First-principles data

| compound | case | functional | remark | result |
|---|---|---|---|---|
| B1 magnesium monoxide | aluminum-for-magnesium substitution complexed with a vacancy on the oxygen sublattice (AlMg–VO), charge +1 | r²SCAN | - | average net Bader charge of 4 oxygen atoms at a distance of 2.2 Å from the defect centre -1.70 e; average net Bader charge of 4 magnesium atoms at a distance of 2.4 Å from the defect centre 1.64 e; QTAIM charge of a single O atom 3.0 Å away from the defect centre -1.68 e; average net Bader charge of 3 oxygen atoms at a distance of 3.1 Å from the defect centre -1.68 e; QTAIM charge of a single O atom 3.2 Å away from the defect centre -1.68 e; QTAIM charge of a single Mg atom 3.2 Å away from the defect centre 1.64 e |
| the reaction Zr(C2H5)F3* → ZrF3* + C2H5* on Al-terminated D023-ZrAl3(110) | - | r2SCAN+rVV10//rev-vdW-DF2 | the same calculation in rev-vdW-DF2 missed its lab check | intrinsic activation energy of the surface step, from the adsorbed reactant 1.01 eV |